Task: estimate the transition-state theory on optB88-vdW//r2SCAN+rVV10 result for bis(tert-butylimido)bis(dimethylamido)molybdenum adsorbed on amorphous HfO2 surface with an OH density of 6.7 nm⁻² (2.39 nm² periodic slab, gas held at 10 Pa) (remark: not checked against measurements; one patch of a glass that a learned potential made).
Answer: common logarithm of the fraction of sites occupied by the intact molecule at equilibrium at 250 °C, disregarding reactions -4.4

Q: What does transition-state theory on optB88-vdW//r2SCAN+rVV10 give for the reaction Co(C5H5)* + H2 → CoH* + CpH on TiN(111), with a full layer of O in the places of the next N, and H on one O in three, carrying the product of O-H* + CoCp2 → O-Co(C5H5)* + CpH (0.93 nm² cell, gas at 10 Pa) (remark: not checked against measurements; the precursor's own reaction is doubtful; the reference surface isn't in its lowest form)?
A: The Ea(from adsorbed state, 250 °C) in the Arrhenius rate law is 0.59 eV, the common logarithm of the forward reaction rate coefficient (per second, from the adsorbed state) at 250 °C is 4.0, the decadic logarithm of the reverse reaction rate constant, k in s⁻¹, at 250 °C is 10.8, the kB T² d ln k_des/dT for the gaseous product at 250 °C is 1.74 eV, the common logarithm of k_des in s⁻¹ for the volatile product at 250 °C is 1.5 and the log10 of the reactive sticking coefficient at 250 °C is -17.6.

Q: What does optB88-vdW//r2SCAN+rVV10 give for the reaction Mo(MeCp)(CO)2(NO) → Mo(MeCp)(CO)(NO)* + CO (Mo(MeCp)(CO)2(NO) = dicarbonyl(methylcyclopentadienyl)(nitrosyl)molybdenum) at a full inhibitor layer of bis(dimethylamino)dimethylsilane (bound by SiMe2(NMe2)2 + H* → SiC4H12N* + C2H7N; 2.1 per nm²) on amorphous SiO2 surface with an OH density of 4.1 nm⁻² (cell footprint 1.45 nm²) (remark: not checked against measurements; one patch of a glass that a learned potential made; the slab has a lower form)?
A: The energy change of reaction from isolated reactants to adsorbed products is 1.25 eV.

Task: estimate the transition-state theory on r2SCAN+rVV10 result for W(CO)6 adsorbed on a full inhibitor layer of butanethiol (bound by BuSH → C4H9S* + ½ H2; 6.1 per nm²), less one molecule per cell, on bare W(110) (1.48 nm² cell) (remark: not checked against measurements; the reference layer relaxed to a lower form; with estimated vibrations).
Answer: Ea(molecular desorption, 250 °C) in the Arrhenius rate law 0.45 eV, log10 of the frequency factor for molecular desorption in s⁻¹ at 250 °C 16.5, log10 of the rate constant for non-dissociative desorption in s⁻¹ at 150 °C 11.2, log10 of the rate constant for non-dissociative desorption in s⁻¹ at 250 °C 12.2 and log10 of the rate constant for non-dissociative desorption in s⁻¹ at 350 °C 12.9

Task: estimate the transition-state theory on r2SCAN+rVV10 result for the reaction Ru(EtCp)2 → C14H17Ru* + H* (by C-H scission; Ru(EtCp)2 = bis(ethylcyclopentadienyl)ruthenium) at a full inhibitor layer of butanoic acid (bound by nPrCOOH → C4H7O2* + ½ H2; 6.1 per nm²), less one molecule per cell, on bare Cu(111) (1.48 nm² cell, gas at 10 Pa) (remark: not checked against measurements; an unconfirmed saddle; the inhibitors move aside, over an unknown barrier; with estimated vibrations).
Answer: Ea(from adsorbed state, 250 °C) in the Arrhenius rate law 1.96 eV, log10(ν / s⁻¹) of the reaction out of the adsorbed state at 250 °C 13.9, common logarithm of the forward reaction rate coefficient (per second, from the adsorbed state) at 250 °C -5.0, decadic logarithm of the reverse reaction rate constant, k in s⁻¹, at 250 °C 10.8 and log10 of the reactive sticking coefficient at 250 °C -18.2

Q: What does r2SCAN+rVV10 give for dimethylbis(methylcyclopentadienyl)hafnium adsorbed on a full inhibitor layer of (dimethylamino)trimethylsilane (bound by SiMe3(NMe2) → SiC5H14N* + ½ H2; 1.9 per nm²) on clean ruthenium (0001) surface (cell footprint 1.57 nm²) (remark: not checked against measurements)?
A: The energy of molecular adsorption, with negative values meaning bound is -0.75 eV.